{"formula": "MnFe2O5", "sg": "Cc", "xc": "r²SCAN+U", "calculated least direct gap [eV]": 1.95}
{"formula": "wurtzite aluminum monophosphide", "sg": "P63mc", "case": "carriers: holes", "xc": "a model fitted to full electron-phonon transport (PBEsol, on bands fitted to HSE06's, with spin-orbit coupling)", "best power factor with holes, as a mean over directions, by a model fitted to full matrix elements [μW/(cm K²)]": 14}